rVV10 gives a substitutional As impurity at the P site (As_{P}) in Nb4InC2P in P-6m2 (substitution level 1/4) a substitutional energy of 0.83 eV.
vdW-DF3-opt1 gives Mg substituting for Ti in Ti2C in I41/amd (1 in 16) (remark: doubtful: it includes the strain energy of another functional's geometry) a substitutional energy of 1.97 eV.
hybrid DFT (HSE06) predicts that a substitutional Au impurity at the Pt site (Au_{Pt}) in MgLaPtGe2 in I-4m2 (substitution level 1/5) has a substitutional energy of 1.01 eV.
DFT (r2SCAN) predicts that B at the Zn position (site 1 of 3) in CdZn<sub>3</sub>Se<sub>4</sub> in Cm, #8 (sublattice concentration 1/12) has a substitutional energy of 3.81 eV.
MS-PBEl gives a substitutional Cl impurity at the S site (Cl_{S}) (site 7 of 7) in MgZn6S7 in R3m (substitution level 1/21) (remark: doubtful: it includes the strain energy of another functional's geometry) a substitutional energy of 1.91 eV.
SG4 predicts that a substitutional Nb impurity at the Hf site (Nb_{Hf}) in HfCu2 in I4/mmm (substitution level 1/9) has a substitutional energy of 0.87 eV.
DFT-PBEsol gives a substitutional Si impurity at the As site (Si_{As}) in In2AsSb in P4/nmm (substitution level 1/8) (remark: doubtful) a substitutional energy of 0.73 eV.
PET-MAD-S 1.6 (machine-learned potential) predicts that a substitutional Ga impurity at the In site (Ga_{In}) (site 2 of 2) in In3AlP2As2 in Amm2 (substitution level 1/12) has a substitutional energy of -0.24 eV.
DFT-PBEsol predicts that a substitutional Bi impurity at the Cd site (Bi_{Cd}) (next to 1 S, 1 Se and 2 Te) in Cd4SSe2Te in Pma2 (substitution level 1/16) has a substitutional energy of 1.81 eV.
DFT (LDA) gives a substitutional Cu impurity at the Ir site (Cu_{Ir}) in Hf2MnIr in Fm-3m (substitution level 1/8) (remark: doubtful: it includes the strain energy of another functional's geometry) a substitutional energy of 2.02 eV.
DFT-PBEsol predicts that a substitutional Sn impurity at the As site (Sn_{As}) in Ba2ScAsO6 in Fm-3m (substitution level 1/4) has a substitutional energy of 0.70 eV.
r2SCAN+rVV10 gives a substitutional Y impurity at the Sc site (Y_{Sc}) in K3ScCl6 in R-3 (substitution level 1/4) a substitutional energy of -0.66 eV.
DFT-PBEsol gives a substitutional Cu impurity at the Ti site (Cu_{Ti}) in Ti2Ag in I4/mmm (substitution level 1/18) a substitutional energy of 0.62 eV.
OFR2 gives Y substituting for Sr in SrTi4O8 in R-3m (1 in 4) (remark: doubtful: it includes the strain energy of another functional's geometry) a substitutional energy of -0.01 eV.
r2SCAN+D3(BJ) predicts that a substitutional Si impurity at the Ga site (Si_{Ga}) (next to 4 Sb) in Ga5PSb4 in I-4 (substitution level 1/20) (remark: doubtful) has a substitutional energy of 1.38 eV.
DFT-PBEsol predicts that a substitutional Ag impurity at the Pd site (Ag_{Pd}) (next to 8 Pd and 4 Te) in Pd5Au2Te in C2/m (substitution level 1/20) has a substitutional energy of 0.19 eV.
SevenNet-l3i5 (machine-learned potential) gives a substitutional As impurity at the P site (As_{P}) in Ag2CuPSe4 in I-4 (substitution level 1/5) a substitutional energy of 0.18 eV.
PET-MAD-S 1.6 (machine-learned potential) gives a substitutional B impurity at the C site (B_{C}) in Si4CGe3 in I-42m (substitution level 1/8) a substitutional energy of -0.53 eV.
hybrid DFT (HSE06) gives Sn substituting for Si (5-fold site) in BaPdSi3 in I4mm (1 in 15) a substitutional energy of -0.10 eV.
DFT (r2SCAN) predicts that Ge substituting for As in B4P2AsSb in Cm (1 in 4) has a substitutional energy of 0.98 eV.
rev-vdW-DF2 predicts that a substitutional Si impurity at the C site (Si_{C}) in MgHf2C in R-3m (substitution level 1/13) (remark: doubtful: it includes the strain energy of another functional's geometry) has a substitutional energy of 2.63 eV.
BEEF-vdW gives a substitutional Te impurity at the As site (Te_{As}) in ZnIn2SnAs4 in I-42m (substitution level 1/16) (remark: doubtful: it includes the strain energy of another functional's geometry) a substitutional energy of 0.15 eV.
PET-MAD-S 1.6 (machine-learned potential) gives a substitutional Pt impurity at the Pd site (Pt_{Pd}) in PdAgZn2 in Fm-3m (substitution level 1/8) a substitutional energy of -0.17 eV.
r2SCAN+D3(BJ) predicts that P substituting for Te in Ag2HgGeS3Te in Cm (1 in 4) (remark: doubtful: it includes the strain energy of another functional's geometry) has a substitutional energy of 0.80 eV.